{"compound": "amorphous WO3 surface bearing 4.1 OH groups per square nanometer, a model of the native oxide on W metal", "system": "reaction aniline → NHPh* + H* (by N-H scission), 1.46 nm² cell", "method": "rev-vdW-DF2//r²SCAN+rVV10", "remark": "not checked against measurements; one patch of a glass that a learned potential made", "energy of the adsorbed products relative to the separated reactants [eV]": -0.37}
{"compound": "CO on Ru(0001)", "system": "1.02 nm² cell", "method": "rev-vdW-DF2", "remark": "the surface itself rearranges; at best metastable in rev-vdW-DF2; a forced packing, past saturation", "adsorption energy per adsorbate averaged over the adlayer, 19.6 per square nanometre, negative if bound [eV]": -0.40}
{"compound": "benzene adsorbed on amorphous Si3N4 with 4.3 NH2 and 4.3 NH per nm²", "system": "coverage 0.86 per nm², intact", "method": "HSE06-D3//r²SCAN+rVV10", "remark": "not checked against measurements; one small patch, and a learned potential made the glass; the surface is metastable, as it has a lower form", "adsorption energy (negative if bound) [eV]": -0.63}
{"compound": "NH3(ads) on the mixed Mo–Si termination of tetragonal MoSi2(110)", "method": "rev-vdW-DF2", "d_min(N–Mo), adsorbate N to surface Mo [Å]": 2.33, "r(N–H) within the adsorbate [Å]": 1.02}
{"compound": "Cl at the Σ5 (001) twist boundary in face-centred cubic Rh", "system": "substituting on the most compressed Rh site, one solute atom per 0.72 nm²", "method": "DFT (r2SCAN)", "remark": "this method missed its lab check", "dopant or impurity segregation energy, bulk Rh substitutional site as zero (negative if trapped) [eV]": -0.14}
{"compound": "amorphous InGaZnO4", "system": "In atom (with a share of the trapped electrons; neighbours O at 2.11, 2.11, 2.13 and 2.28 Å; nearest metal In at 3.11 Å; 2.1 Å from the defect) at an O vacancy (charge 0; the missing O was bonded to 2 In, 1 Ga and 1 Zn; nearest metals In at 1.9 Å, Zn at 2.0 Å, Ga at 2.0 Å, In at 2.1 Å and Zn at 3.3 Å)", "method": "DFT (r2SCAN)", "remark": "not checked against measurements; a learned potential made the glass; with the core hole its sign may differ", "In 1s binding energy shift without final-state effects, relative to the In average in the defect-free film [eV]": 0.38, "In 1s binding energy shift without final-state effects, relative to the same atom in the absence of the defect [eV]": 0.03}
{"compound": "cubic ceria", "system": "aluminum in an interstitial position", "method": "r²SCAN with HSE06 band edges + a polaron self-interaction correction", "remark": "r2SCAN misplaces the host's 4f levels; a lower state may be missing; the host's gap may be too narrow", "(+3/+2) defect level above the top of the valence band [eV]": 2.99, "(+3/+2) defect level below the bottom of the conduction band [eV]": 0.63}
{"compound": "hydrogen transfer from adsorbed SiH2N(C(CH3)(NCH3))(CH3) to the Cu(111) surface leaving adsorbed SiHN(C(CH3)(NCH3))(CH3)", "method": "r²SCAN+rVV10//rev-vdW-DF2", "remark": "not checked against measurements", "energy of reaction with all species adsorbed separately [eV]": 0.14}
{"compound": "gaseous Hf(NMe2)(OMe)⁻", "system": "anion of: (dimethylamido)(methoxo)hafnium", "method": "ωB97M-V//ωB97X-D3(BJ)", "remark": "more diffuse functions might bind the anion more", "multiplicity of the most stable spin state": 2}
{"compound": "α-gallium nitride", "system": "substitutional cadmium impurity at the gallium site, in its lowest form at each charge", "method": "DD-r²SCAN", "remark": "not checked against measurements", "lowest principal value of the force dipole tensor at defect charge q = 0 (positive when it dilates the crystal) [eV]": 8.4, "intermediate principal elastic dipole component, charge 0 (sign convention: positive = expansive) [eV]": 12.9, "largest eigenvalue of the defect force-dipole tensor at charge 0 (positive when the defect expands the lattice) [eV]": 12.9}
{"compound": "gas-phase ion-pair formation e⁻ + SeMeCl → SeMe⁺ + Cl⁻ + e⁻", "method": "CCSD(T)//ωB97X-D3(BJ)", "remark": "not checked against measurements", "reaction threshold energy from thermochemistry at 0 K [eV]": 7.92}
{"compound": "hydroxylated bixbyite In2O3(111) surface bearing 3.4 bridging OH/nm², after 2.3 OH/nm² were substituted by F", "system": "reaction OH(surface) + 1/2 F2(g) → F(surface) + 1/2 O2(g) + 1/2 H2(g), 1.78 nm² cell", "method": "rev-vdW-DF2//r²SCAN+rVV10", "remark": "not checked against measurements", "mean energy of reaction for building up this coverage from zero [eV]": -0.62}
{"compound": "gas-phase reaction CCl2 → CCl + Cl", "method": "PBE0-D3(BJ)", "initial-state C-Cl bond length for the ligand that is lost [Å]": 1.708, "sum of Wiberg-Mayer bond orders to the leaving ligand": 1.35, "relaxed bond stiffness (inverse compliance) of the bond being cleaved [N/m]": 299, "q_Bader(LG), reactant (LG = leaving group) [e]": -0.15, "non-ZPE-corrected dissociation energy to fragments in their unrelaxed geometries [kJ/mol]": 338}
{"compound": "monoclinic hafnium oxide", "system": "substitutional lanthanum impurity at the hafnium site, charge +2, spin 3/2, about C1 symmetry, nucleus: Hf with 7 O at 2.00 to 2.31 Å, 6.61 Å from the atom with the most spin", "method": "hybrid DFT (HSE06)", "remark": "a lower, rearranged state exists", "net unpaired spin inside the atomic Voronoi polyhedron [electrons]": -0.013, "s-orbital spin population in the atom's PAW sphere [electrons]": -0.001, "d-projected spin magnetization within the atom's PAW sphere [electrons]": -0.013}
{"compound": "amorphous InGaZnO_x (In/Ga/Zn molar ratio 3/1/2)", "system": "O atom (of a hydroxyl; neighbours Ga at 1.92 Å (which has 5 O), Zn at 2.07 Å (4 O), In at 2.52 Å (5 O); H at 0.992 Å; 0.99 Å from the defect) at interstitial H (charge +1; as a hydroxyl; nearest metals Zn at 2.3 Å, Ga at 2.4 Å, Zn at 2.7 Å, In at 2.8 Å and Ga at 2.9 Å)", "method": "r²SCAN with half a core hole", "remark": "such values missed their lab check; a learned potential made the glass", "O K-edge absorption onset shift relative to the same atom without the defect [eV]": 2.52, "O K-edge XAS spectral centroid relative to that of the same atom in the absence of the defect [eV]": 1.25}
{"compound": "SiHCH2CHCH2* → CH2CHCH2* + SiH* on Ni-terminated δ-Ni2Si(100) (lattice parameters b < a < c)", "method": "optB88-vdW//rev-vdW-DF2", "remark": "not checked against measurements", "energy of reaction with all species adsorbed separately [eV]": 0.07}